DFT results

a free-standing (110) film of 12 cation layers cut from tetragonal (P42/nmc) Hf0.5Zr0.5O2, indexed on a 3.6 × 3.6 × 5.2 Å cell, Hf and Zr in alternate planes, bare by r2SCAN+rVV10 (remark: not checked against measurements; it may have no barrier to the lower form; only metastable) -> effective coordination number (ECN) in cation layer 1, counting from the face with higher E_vac 4.8, effective coordination number (ECN) in cation layer 2, counting from the face with higher E_vac 6.1, effective coordination number (ECN) in cation layer 3, counting from the face with higher E_vac 6.7, effective coordination number (ECN) in cation layer 4, counting from the face with higher E_vac 6.7, effective coordination number (ECN) in cation layer 5, counting from the face with higher E_vac 6.9, effective coordination number (ECN) in cation layer 6, counting from the face with higher E_vac 6.6